Calculated properties

In2Ga2P3Bi [Cmm2] / r²SCAN / bulk modulus 62 GPa
Zn5S2Se3 [Imm2, no. 44] / GGA-PBEsol / E_form -0.73 eV per atom